DFT results

r²SCAN predicts that a regular silicon-silicon bond near the interface of SiO₂ on Si₀.₅Ge₀.₅(001) biaxially strained to match silicon (1.6 Å into the Si0.5Ge0.5 from interface 1, total charge 0, reaction: Si-Si + NH3 → Si-NH2 + H-Si) (remark: one path at one site in one model; an end point may not be fully relaxed; the start differs between HSE06 and r2SCAN; only H's modes are counted; not checked against measurements) has a ΔZPE of the forward barrier for H of -0.166 eV, a ZPE correction to the forward barrier (D) of -0.117 eV, a zero-point shift of the backward barrier, protium of -0.060 eV, a zero-point shift of the backward barrier, ²H of -0.042 eV, a ZPE correction to the reaction energy (H) of -0.106 eV and a ZPE correction to the reaction energy (D) of -0.075 eV.